Calculated properties

Formula; Space group; Theory; Spectral reflectance R(λ) at 450 nm [%]; Spectral reflectance R(λ) at 550 nm [%]; Spectral reflectance R(λ) at 633 nm [%]; Spectral reflectance R(λ) at 650 nm [%]
Zr2Ir3Al9; Cmcm; DFT-r2SCAN; 49; 51; 55; 55
monoclinic SnAuPd3; C2/c; DFT-r2SCAN; 48; 56; 59; 59